Simulation summary

Crystal & Space group & Functional & Result \\
\hline
YSc2WHf3N8 & C2/m, #12 & r²SCAN & mean nearest-neighbour (NN) distance of scandium for a coordination number of 6 2.295 Å; mean nearest-neighbour (NN) distance of yttrium for a coordination number of 6 2.336 Å \\
Y3ScGeBiTe2 & Pm, #6 & r²SCAN & mean nearest-neighbour (NN) distance of scandium for a coordination number of 6 3.000 Å; mean nearest-neighbour (NN) distance of yttrium for a coordination number of 6 3.065 Å \\
Sc2GeO5 & C2/c, #15 & r²SCAN & mean nearest-neighbour (NN) distance of scandium for a coordination number of 6 2.117 Å \\
Sc2Al4As5Se & C2, #5 & PBEsol & mean nearest-neighbour (NN) distance of scandium for a coordination number of 6 2.716 Å; mean nearest-neighbour (NN) distance of aluminum for a coordination number of 6 2.648 Å \\
Y3Sc3SiSe3S2 & P1, #1 & r²SCAN & mean nearest-neighbour (NN) distance of scandium for a coordination number of 6 2.751 Å \\